Calculated properties

Formula, Symmetry, Method, Result
ZrAu₆Al₂, P-3m1, r²SCAN, ε2^inter(3 eV) 12; ε2^inter(5 eV) 6.5
LaNiGa, Pnma, r²SCAN, ε2^inter(0.5 eV) 71; ε2^inter(0.75 eV) 45; ε2^inter(1 eV) 35; ε2^inter(1.25 eV) 21; ε2^inter(1.5 eV) 20; ε2^inter(2 eV) 22
Nb4NiP, P4/mcc, r²SCAN, ε2^inter(0.5 eV) 84; ε2^inter(0.75 eV) 52; ε2^inter(1 eV) 49; ε2^inter(1.25 eV) 43; ε2^inter(1.5 eV) 45; ε2^inter(2 eV) 32
La₂TaPt₃Si₄, P-4m2, r²SCAN, ε2^inter(3 eV) 12; ε2^inter(5 eV) 9.3